{"formula": "a shorted capacitor of wurtzite Al0.67Sc0.33N (0001) between Mo(110) electrodes", "case": "8 cation planes thick, ordered alloy with zigzag chains of the rarer cation, bcc Mo strained to fit the film, single domain, with Ga in place of all the outermost cations at its top interface, polarized away from the top interface, at the interface that the polarization points away from", "xc": "r2SCAN+rVV10", "remark": "not checked against measurements; an interface reacted", "out-of-plane separation Δz between the film's outermost cations and the electrode's terminating plane [angstrom]": 2.48, "vertical buckling in the electrode's terminating layer at the interface [angstrom]": 0.49, "areal charge density σ of the nearer electrode half from Bader analysis [e/nm²]": 5.96, "mean Bader charge on the outermost nitrogen atoms of the film [e]": -1.52, "height of the film's outermost N atom relative to its last cation plane [angstrom]": 2.64}